crystal & system & functional & remark & ¹⁷O quadrupolar coupling constant C_Q [MHz] & EFG asymmetry parameter η \\
\hline
amorphous InGaZnO4 with a low mass density of 5.53 g cm⁻³ & O atom (bonded to 1 In, 2 Ga and 1 Zn; 3.66 Å from the defect) at an O vacancy (charge +2; the missing O was bonded to 2 In and 1 Ga; nearest metals In at 2.5 Å, Ga at 3.0 Å, In at 3.0 Å, Zn at 3.1 Å and In at 3.3 Å) & r2SCAN & such values missed their lab check; a learned potential made the glass & -3.68 & 0.77 \\